## one Sc atom on free-standing monolayer h-BN with a 21.8° tilt boundary of pentagons and heptagons, with N-N bonds
r²SCAN+rVV10 results
remark: this method missed its lab check; the highest hop lies on one face, not in the crossing
E_TS − E_free atom for penetration through the sheet: -0.16 eV
relative energy of the pass-through transition state (zero: Sc atom in its bulk): 4.04 eV
transition-state energy of through-layer migration, adatom on the pristine layer as reference: 0.49 eV

## one Cs atom on free-standing monolayer 1T-PtSe2 with one Pt vacancy
r²SCAN+rVV10 results
remark: this method missed its lab check
E_TS − E_free atom for penetration through the sheet: -0.56 eV
relative energy of the pass-through transition state (zero: Cs atom in its bulk): 0.22 eV
transition-state energy of through-layer migration, adatom on the pristine layer as reference: 1.66 eV

## one F atom on free-standing graphene with a single C vacancy whose 3 rim atoms are replaced by N
rev-vdW-DF2 on r²SCAN+rVV10 geometries results
remark: r2SCAN+rVV10 missed the one such barrier measured; partly strain, at r2SCAN+rVV10's lattice constant
TS energy for crossing the sheet (free-atom reference): 1.03 eV
through-sheet TS energy relative to ½ F2: 2.21 eV
transmission transition-state energy referenced to the adsorbed atom on the undefected layer: 2.92 eV

## one Si atom on free-standing monolayer 1H-WS2 with one S vacancy in the upper face
HSE06-D3(BJ) on r²SCAN+rVV10 geometries results
remark: r2SCAN+rVV10 missed the one such barrier measured; bonds of the sheet break open; partly strain, at r2SCAN+rVV10's lattice constant
TS energy for crossing the sheet (free-atom reference): 0.22 eV
transmission transition-state energy referenced to the adsorbed atom on the undefected layer: 1.69 eV